amorphous InGaZnO_x (In/Ga/Zn molar ratio 5/1/3), O vacancy holding one H (charge 0; as H on metal; the missing O was bonded to 1 Ga and 2 Zn; nearest metals Zn at 1.6 Å, Zn at 2.0 Å, Ga at 2.3 Å, In at 3.1 Å and Ga at 3.4 Å) by LAK on r²SCAN geometries (remark: not checked against measurements; a learned potential made the glass; it may ionize in a larger cell; this form is never the stable one in HSE06) => rms EPR linewidth ΔB_rms (whole pattern, In, Ga and H hyperfine structure) 62.5 mT, overall ESR hyperfine broadening from In, Ga and H nuclei (standard deviation σ, single dominant nucleus excluded) 33.7 mT, spin participation ratio (as a fraction of a cell of about 170 atoms) 0.059
amorphous In-Ga-Zn oxide (In:Ga:Zn = 2:1:1), O vacancy holding one H (charge 0; as H on metal; the missing O was bonded to 3 In and 1 Zn; nearest metals In at 2.0 Å, In at 2.1 Å, In at 2.4 Å, Zn at 2.5 Å and Zn at 3.5 Å) by r²SCAN (remark: not checked against measurements; a learned potential made the glass; it may ionize in a larger cell; this form is never the stable one in HSE06) => rms EPR linewidth ΔB_rms (whole pattern, In, Ga and H hyperfine structure) 260.6 mT, overall ESR hyperfine broadening from In, Ga and H nuclei (standard deviation σ, single dominant nucleus excluded) 123.2 mT, spin participation ratio (as a fraction of a cell of about 170 atoms) 0.075
amorphous InGaZnO4, O vacancy holding one H (charge 0; as H on metal; the missing O was bonded to 3 In; nearest metals In at 2.0 Å, In at 2.2 Å, In at 2.3 Å, Zn at 3.1 Å and In at 3.1 Å) by r²SCAN (remark: not checked against measurements; a learned potential made the glass; the structure isn't a minimum in HSE06; it may ionize in a larger cell; this form is never the stable one in HSE06) => rms EPR linewidth ΔB_rms (whole pattern, In, Ga and H hyperfine structure) 265.8 mT, overall ESR hyperfine broadening from In, Ga and H nuclei (standard deviation σ, single dominant nucleus excluded) 87.8 mT, spin participation ratio (as a fraction of a cell of about 170 atoms) 0.060
non-crystalline Ga-Zn oxide of metal composition Ga:Zn = 5:1, O vacancy (charge +1; the missing O was bonded to 3 Ga; nearest metals Ga at 1.9 Å, Ga at 2.1 Å, Ga at 2.9 Å, Ga at 3.0 Å and Zn at 3.5 Å) by r²SCAN (remark: not checked against measurements; a learned potential made the glass; this form is never the stable one in HSE06) => rms EPR linewidth ΔB_rms (whole pattern, In, Ga and H hyperfine structure) 106.3 mT, overall ESR hyperfine broadening from In, Ga and H nuclei (standard deviation σ, single dominant nucleus excluded) 11.9 mT, spin participation ratio (as a fraction of a cell of about 170 atoms) 0.029